With LDA, we obtain for a (110)-oriented surface of Ag$_{9}$Cu (Pmmm) (6.9 Å thin film) (remark: doubtful) an E$_{vac}$ − E$_{F}$ of 4.89 eV.
Calculations on a (110)-oriented surface of In$_{4}$PdY$_{5}$ (P4/mmm) (7.4 Å thin film) with HISS yield an E$_{vac}$ − E$_{F}$ of 3.66 eV.
With rev-vdW-DF2, we obtain for a (11$\bar{2}$0)-oriented surface of LiO$_{3}$Ru (R3c) (10.0 Å thin film) an E$_{vac}$ − E$_{F}$ of 5.91 eV.
With r²SCAN, we obtain for a (11$\bar{2}$0)-oriented surface of ordered Hf$_{0.5}$Zr$_{0.5}$Cu$_{3}$ (R$\bar{3}$) (11.1 Å thin film) an E$_{vac}$ − E$_{F}$ of 4.76 eV.
With MS-B86bl, we obtain for a (100)-oriented surface of Ga$_{3}$MgPt (I4mm) (7.6 Å thin film) an E$_{vac}$ − E$_{F}$ of 3.67 eV.
Calculations on the (010) surface of Ca3Zn2As4 (C2/m) (6.2 Å film) with PBEsol yield an E$_{vac}$ − E$_{F}$ of 3.56 eV.
With WC, we obtain for a (010)-oriented surface of Al$_{4}$Cu$_{5}$Ni (Cm) (6.1 Å thin film) an E$_{vac}$ − E$_{F}$ of 4.49 eV.
With HSE06, we obtain for a slab cut parallel to the (010) plane of Co$_{3}$IrRu (≈7-Å-thick layer with the outermost Co substituted by Ni, indices in the ordered crystal's lattice basis) (remark: doubtful) an E$_{vac}$ − E$_{F}$ of 4.36 eV.
Calculations on a 2D slab of ordered Zr$_{0.75}$Ti$_{0.25}$Te$_{2}$ (R$\bar{3}$m) (2-layer stack) with LDA yield an E$_{vac}$ − E$_{F}$ of 5.14 eV.
With PBEsol, we obtain for a (110)-oriented surface of Co$_{2}$Pt (I4/mmm) (7.4 Å thin film) an E$_{vac}$ − E$_{F}$ of 5.16 eV.
Calculations on a (0001)-oriented surface of Mg$_{3}$Sc$_{3}$Y (P6$_{3}$/m) (5.2 Å thin film) with PBEsol yield an E$_{vac}$ − E$_{F}$ of 3.61 eV.
Calculations on a (11$\bar{2}$0)-oriented surface of HfN$_{2}$Y (R$\bar{3}$m) (4.9 Å thin film) with r2SCAN+SOC yield an E$_{vac}$ − E$_{F}$ of 2.83 eV.
Calculations on a (100)-oriented surface of MoTa$_{8}$ (I4/mmm) (14.7 Å thin film) with r2SCAN+rVV10+SOC yield an E$_{vac}$ − E$_{F}$ of 3.90 eV.
Calculations on a (11$\bar{2}$0)-oriented surface of NiPtRu$_{2}$ (R3m) (5.3 Å thin film) with PBEsol yield an E$_{vac}$ − E$_{F}$ of 4.83 eV.
Calculations on a (0001) film of Fe2Al (about 10 Å thick ({111} on the underlying cubic axes)) with r²SCAN yield an E$_{vac}$ − E$_{F}$ of 4.01 eV.
Calculations on a slab cut parallel to the (100) plane of Ga$_{2}$Pt$_{2}$Zn (≈14-Å-thick layer with the outermost Ga substituted by Al, indices in the ordered crystal's lattice basis) with HSE06 yield an E$_{vac}$ − E$_{F}$ of 4.82 eV.